First-principles data

Task: estimate the DFT-HSE06 result for a Si dangling bond (three O back bonds) near the SiO2/Si(001) interface (model 2) (2.6 Å into the amorphous SiO2 from interface 1) (remark: one site in one model; one charge is only metastable; this method missed its lab check).
Answer: optical (vertical) transition level ε_opt(-1→0) above the valence band edge of Si 0.29 eV, reorganization energy in the final charge state, q = -1 → 0 1.20 eV and 1D configuration coordinate offset ΔQ, charge states 0/-1 2.1 amu^½ Å